Calculated properties

SCAN gives monoclinic BiBaO3 (C2/m) (remark: doubtful: it includes the strain energy of another functional's geometry) a ΔH_f of -2.00 eV per atom.
r²SCAN gives Co3PtZr2Si2Ge2 (Pm) (2 + 2 superlattice) a DOS near E_F (about ±0.4 eV) of 0.479 states/eV per atom.